DD-PBE0 on HSE06 geometries run on monoclinic zirconium(IV) oxide (No. 14), Nb atom occupying a Zr lattice site complexed with the O vacancy, charge -1, spin 1, on the O site with 4 Zr at a mean 2.21 Å, about C1 symmetry, nucleus: O with 2 Zr at 2.01 to 2.09 Å and 1 Nb at 2.14 Å, 2.14 Å from the atom with the most spin finished: isotropic ¹⁷O hyperfine coupling a = 2.45 MHz, axial ¹⁷O hyperfine coupling b (A∥ = a + 2b) = -1.50 MHz, quadrupole coupling eQVzz/h of ¹⁷O = -1.35 MHz, net spin on the atom (in its Voronoi cell) = 0.071 electrons
r²SCAN on r²SCAN+rVV10 geometries run on hydroxylated (-111) face of monoclinic-phase HfO2 bearing 2.3 terminal and 2.3 bridging OH groups per square nanometer, surface O atom (bonded to 2 Hf, and to Al of the adsorbate; 0.7 Å below the adsorbate-free surface's top heavy atom) beside the adsorbed product of the step O-H* + AlMe3 → O-AlMe2* + CH4, coverage 0.76 per nm² (remark: the product may have lower forms) finished: Bader charge of O (ground state) = -1.43 e, Bader charge of O (with the core hole, counting its charge) = -0.85 e
ωB97M-V//r²SCAN+rVV10 with a CCSD(T) cluster correction run on amorphous SiO2 film surface carrying 4.1 fluorine atoms per nm², ligand transfer F* + HCOOH → HCOO* + HF, which hands HCOO to a top Si atom (originally bonded to 3 O and 1 F), 1.45 nm² cell (remark: not checked against measurements; one patch of a glass that a learned potential made; the surface is metastable, as it has a lower form) finished: adsorption energy before reaction (negative if bound) = -0.59 eV, reaction energy (from the separated reactants to the separated products) = 0.50 eV, reaction energy (from the separated reactants to the adsorbed products, before desorption) = 0.06 eV, desorption energy of the gaseous product = 0.44 eV
harmonic transition-state theory on r²SCAN+rVV10//rev-vdW-DF2 run on reaction Rh(C2H4)2(Cp)* → Rh(cyclo[CCHCHCHCH])(C2H4)2* + H* on Rh(211) (remark: the same calculation in rev-vdW-DF2 missed its lab check on barriers; an adsorbate's ring lies on the surface, and has nearly left its metal; the barrier may be far too high, as the path may not begin at the reactant's lowest pose; only an estimate, as no saddle converged; the slab's lower magnetic state isn't used) finished: log10 of the forward rate constant in s⁻¹ (200 °C) = 10.6, log10 of the forward rate constant in s⁻¹ (300 °C) = 11.2, log10 of the forward rate constant in s⁻¹ (400 °C) = 11.6, log10 of the backward rate constant in s⁻¹ (300 °C, per site at unit coverages) = -4.2
PBE0-D3(BJ)/SMD//B3LYP-D4 run on reaction of S(O)2(OH)(OOH) with GeH(GeH3)3 in water to give H2SO4 and GeH(GeH3)2(OGeH3), undissociated molecules at 1 mol/L in pure water, no explicit solvent (remark: checked against only a few measurements) finished: Gibbs energy of reaction at 25 °C = -341.2 kJ/mol
r2SCAN meta-GGA run on zinc-blende ZnS (No. 216), Cl atom occupying a S lattice site finished: Bader charge of the Cl atom (defect charge +1) = -0.66 e, Bader charge of the Cl atom (defect charge -1) = -0.68 e
PBEsol with spin-orbit coupling run on SnS-type monolayer of Ge2STe (Ge and S above, Ge and Te below), relaxed from a polar start (remark: not checked against measurements; another form is lower than the polar one) finished: valence band maximum relative to the vacuum above (at 0.79 of the way from Γ to X) = -4.278 eV, conduction band minimum relative to the vacuum above (at 0.15 of the way from X to S) = -3.609 eV
LC-ωPBE run on a Ge dangling bond (backed by two Si and one Ge) near the interface of SiO2 on relaxed Si0.5Ge0.5(001), 1.4 Å into the Si0.5Ge0.5 from interface 1, total charge 0, reaction: Ge• + H2O → Ge-OH + H (remark: one path at one site in one model; the released atom ends up bonded, not free; not checked against measurements) finished: forward barrier = 1.73 eV, reverse barrier = 1.02 eV, reaction energy (final less initial state) = 0.71 eV
transition-state theory on HSE06//r²SCAN+rVV10 with r²SCAN+rVV10's prefactor run on single Rh adatom supported on a MoTe2 monolayer sheet (remark: the same calculation in r2SCAN+rVV10 missed its lab check on barriers) finished: rate per path of hopping in the easiest direction (25 °C) = 7.6 s⁻¹, rate per path of hopping in the easiest direction (100 °C) = 2000 s⁻¹, rate per path of hopping in the easiest direction (250 °C) = 1.1e+06 s⁻¹, rate per path of hopping in the easiest direction (400 °C) = 3.8e+07 s⁻¹
DD-PBE0 on HSE06 geometries run on magnesium monoxide, B atom occupying a Mg lattice site complexed with a B atom occupying a Mg lattice site, charge -1, spin 1/2, about C2v symmetry, nucleus: Mg with 6 O at 2.05 to 2.20 Å, 2.7 Å from the atom with the most spin, mean of 4 alike finished: quadrupole coupling eQVzz/h of ²⁵Mg = 4.56 MHz, net spin on the atom (in its Voronoi cell) = 0.002 electrons
LAK on r²SCAN geometries run on amorphous ternary oxide containing gallium and zinc in a mole ratio of 1 to 2, O atom (bonded to 1 Ga and 2 Zn; 3.13 Å from the defect) at an O vacancy holding two H (charge 0; as two H on metals; the missing O was bonded to 1 Ga and 3 Zn; nearest metals Ga at 1.7 Å, Zn at 2.2 Å, Zn at 2.4 Å, Zn at 2.5 Å and Zn at 3.3 Å) (remark: such values missed their lab check; a learned potential made the glass; includes a lasting rearrangement of the glass) finished: quadrupole coupling C_Q of ¹⁷O = 4.36 MHz
G0W0@ωB97X-D3(BJ)//ωB97X-D3(BJ) run on gaseous FeH2, name: iron dihydride (remark: not checked against measurements) finished: binding energy of occupied level 7 (counted from the highest, with levels of like energy grouped) = 15.0 eV
LAK on r²SCAN geometries run on anatase TiO2:W (I41/amd) with W_Ti on 6.25% of Ti sites, 1.8×10²¹ cm⁻³, periodic array of neutral dopants, at the undoped r2SCAN lattice, no spin-orbit coupling (remark: not checked against measurements; the conduction band edge is ill-defined) finished: shift on doping of the lowest level into which the conduction band edge splits (majority spin) = -0.414 eV, spectral weight of the lowest level into which the conduction band edge splits (majority spin) = 49 %, shift on doping of the second-lowest level into which the conduction band edge splits (majority spin) = 0.153 eV, spectral weight of the second-lowest level into which the conduction band edge splits (majority spin) = 47 %
HSE06 hybrid DFT run on diamond-cubic Ge (Fd-3m), Au on Ge's site, at the measured lattice, charge 0, spin 1/2, about Cs symmetry, nucleus: Ge with 3 Ge at 2.41 to 2.47 Å and 1 Au at 2.48 Å, 3.89 Å from the atom with the most spin (remark: sensitive to the k-mesh; rough, as it's sensitive to the k-mesh; the isotropic part lacks core polarization) finished: principal ⁷³Ge hyperfine value (smallest in size) = 4.40 MHz, principal ⁷³Ge hyperfine value (middle in size) = 5.09 MHz, principal ⁷³Ge hyperfine value (largest in size) = 7.73 MHz
RPBE on r²SCAN+rVV10 geometries run on Al(111)/wz-AlN(0001)/Al(111) heterostructure under short-circuit conditions, 8 cation planes thick, fcc Al strained to fit the film, abrupt single-domain model, polarized from bottom to top, with one N vacancy in the layer of cation plane 4 from the bottom, one per 58 Å², neutral cell (remark: not checked against measurements; an electrode reconstructed) finished: vacancy formation energy (relative to N2 at 0 K, uncorrected) = 4.78 eV
HSE06 hybrid DFT run on corundum (aluminum(III) oxide), Zn atom occupying an Al lattice site complexed with a Zn atom occupying an Al lattice site, in its lowest form at each charge (remark: the spin is unsure; not checked against measurements) finished: relaxation volume (charge +1, Fermi level at the valence band top) = 9.0 Å³, relaxation volume (charge +1, Fermi level at the conduction band bottom) = 17.2 Å³
PBEsol on HSE06 geometries run on cubic yttrium sesquioxide (No. 206), F atom occupying an O lattice site complexed with a Zr atom occupying an Y lattice site, charge +1, spin 1/2, on the Y site with 6 O at a mean 2.28 Å, about C1 symmetry, nucleus: Zr with 5 O at 2.06 to 2.25 Å, part of the defect and with the most spin (remark: not checked against measurements) finished: quadrupole coupling eQVzz/h of ⁹¹Zr = -79.2 MHz
PBEsol ΔSCF on r²SCAN+rVV10 geometries run on TiN(111) with a mixed O/OH termination (O:OH = 2:1) filling all sites of the next N layer, Zn atom (in C2H5Zn; bonded to C, and to 3 O of the surface) of the adsorbed product of the step O-H* + ZnEt2 → O-ZnEt* + C2H6, coverage 1.08 per nm² (remark: its lab check passed, but had no case like this; an idealized termination; its calibration, in a metal, may not carry over; the product may have lower forms) finished: core-level Zn 2p3/2 binding energy (from the Fermi level, calibrated to one measured line) = 1022.23 eV
r2SCAN meta-GGA run on Mo3Al (Pm-3n), Cr3Si-type structure, in shear on (001) along [110], other stresses relaxed finished: true shear stress (at 1.4% shear strain) = 1.56 GPa, true shear stress (at 3.5% shear strain) = 3.90 GPa, true shear stress (at 7% shear strain) = 7.67 GPa, true shear stress (at 10.5% shear strain) = 11.2 GPa, true shear stress (at 14% shear strain) = 14.5 GPa, true shear stress (at 17.5% shear strain) = 17.3 GPa
RPBE run on O diffusion along the Σ9 (111)/(-1-15)[1-10] asymmetric tilt grain boundary in fcc Cu (remark: the same calculation in r2SCAN missed its lab check) finished: segregation energy from its most stable site in bulk Cu (negative if bound) = -0.72 eV
harmonic transition-state theory on optB88-vdW//rev-vdW-DF2 run on elementary step N2H4* → NH2NH* + H* on F-covered Ir(211) with 12.8 preadsorbed F atoms per nm², 1.09 nm² cell (remark: the same calculation in rev-vdW-DF2 missed its lab check on clean surfaces' barriers) finished: log10 of the backward rate constant in s⁻¹ (300 °C, per site at unit coverages) = 5.7
HSE06 (partly with r²SCAN force constants) + T-matrix run on cubic boron nitride (No. 216), Cu interstitial, charge -1 (remark: not checked against measurements; the defect's scattering is probably a little low; a charged defect's resonance can depend on the cell's size; from a small supercell, whose images affect the defect strongly) finished: lowest resonant phonon-scattering frequency (sharp or broad, from the scattering phase shifts) = 5.3 THz
RPBE//rev-vdW-DF2 run on AlH2(N(CH3)3) adsorption on Al-terminated Ni2Al3(10-11) (remark: the same calculation in rev-vdW-DF2 missed its lab check) finished: formation energy (against Al(s), CH4(g), NH3(g) and H2(g)) = 2.46 eV
PBEsol ΔSCF on r²SCAN+rVV10 geometries run on hydroxylated wurtzite ZnO(0001) with a bridging OH density of 5.6 × 10¹⁴ cm⁻², C atom (in C5H13InNO; bonded to 2 H, N and C) of the adsorbed product of the step O-InMe(dmp)* + H2O → O-In(OH)(dmp)* + CH4 (earlier: InMe2(dmp) binds at O-H and loses Me as CH4; dmp = 3-dimethylaminopropyl), coverage 0.92 per nm² (remark: not checked against measurements; the slab has an unscreened polarization field; the product may have lower forms) finished: core-level C 1s binding-energy shift (relative to C bonded to 2 H, N and C in gaseous InMe2(dmp)) = -1.88 eV
PBEsol at r²SCAN's lattice run on gallium mononitride, Cd atom occupying a Ga lattice site complexed with a S atom occupying a N lattice site, charge 0, Cs symmetry, local vibrational mode: the highest of 3, in a phonon gap (remark: its lab check passed, but had no case like this) finished: harmonic wavenumber = 415 cm-1
r²SCAN+rVV10 run on vitreous Si4O5N2, reaction Si-O + HCl → Si-Cl + H-O of one molecule with one Si-O bond, at one 1.64 Å bond picked for a low transition state and for a low product, with the attacked Si bonded to 3 O and 1 N, and the leaving O to 2 Si at an angle of 94° to the bond (remark: a learned potential made the glass) finished: zero-point correction to the energy of the molecule beside the bond before it reacts (relative to the free gas and the empty glass) = 0.05 eV, zero-point correction to the transition-state energy (relative to the free gas and the empty glass) = 0.08 eV, zero-point correction to the reaction energy (from the free gas and the empty glass) = 0.15 eV
HSE06 hybrid DFT run on Al on Si's site with added H near the interface of SiO2 on Si(001), 3.6 Å into the Si from interface 1 (remark: one site in one model) finished: net spin moment (charge state 0) = 0.00 μB
optB86b-vdW on r²SCAN geometries run on trigonal ditantalum carbide (No. 164), In diffusing by the vacancy mechanism, on Ta's site, paired with a vacancy of Ta (remark: not checked against measurements; activation energies built on it missed their lab check) finished: migration barrier (within the (001) plane) = 3.89 eV, upper bound on the migration barrier (in all three dimensions) = 6.18 eV, top of the highest hop in which the guest moves (above the lowest guest-vacancy pair) = 1.90 eV
HSE06 hybrid DFT run on interstitial O near the interface of amorphous HfO2 on amorphous In2O3, 6.8 Å into the amorphous In2O3 from interface 1, bonded to 1 In + 2 O at charge +2, bonded to 4 In at charge -2 (remark: one site in one model; the defect moves or rebonds away from this site; its depth differs with its charge; this method missed its lab check) finished: effective correlation energy U (charge +1) = -0.72 eV
HSE06 hybrid DFT run on rutile SnO2 (P42/mnm), Sc on Sn's site, charge 0, spin 1/2, about Cs symmetry, nucleus: Sn with 6 O at 2.04 to 2.07 Å, 4.71 Å from the atom with the most spin (remark: the isotropic part lacks core polarization) finished: principal ¹¹⁹Sn hyperfine value (smallest in size) = 12.4 MHz, principal ¹¹⁹Sn hyperfine value (middle in size) = 12.5 MHz, principal ¹¹⁹Sn hyperfine value (largest in size) = 13.3 MHz
G0W0@ωB97X-D3(BJ)//ωB97X-D3(BJ) run on gaseous HfBr(NMe2)3, name: bromotris(dimethylamido)hafnium (remark: not checked against measurements) finished: binding energy of occupied level 1 (counted from the highest, with levels of like energy grouped) = 8.5 eV, binding energy of occupied level 2 (counted from the highest, with levels of like energy grouped) = 10.1 eV, binding energy of occupied level 3 (counted from the highest, with levels of like energy grouped) = 10.8 eV, binding energy of occupied level 4 (counted from the highest, with levels of like energy grouped) = 11.4 eV, binding energy of occupied level 5 (counted from the highest, with levels of like energy grouped) = 11.5 eV, binding energy of occupied level 6 (counted from the highest, with levels of like energy grouped) = 13.2 eV
transition-state theory on r²SCAN+rVV10 with PBEsol's prefactor run on single Ag adatom at a triangular-microfacet step edge (B step) on the (0001) face of Zr (remark: this method missed its lab check on barriers; the slab's magnetism may be an artefact; only a scale, as the barrier is under 3 kT) finished: rate per path of hopping on the terrace (100 °C) = 9.2e+10 s⁻¹, rate per path of hopping on the terrace (250 °C) = 2e+11 s⁻¹, rate per path of hopping on the terrace (400 °C) = 3e+11 s⁻¹